formula & space group & system & theory & theoretical smallest direct gap [eV] \\
\hline
cristobalite-type BPO4 & I-4 & -3% biaxial strain in the (001) plane, other dimensions held & HSE06@PBE & 9.819 \\
Sb4Se3Te3 & - & sheet, +1.5% biaxial strain in its plane & HSE06@PBE & 0.881 \\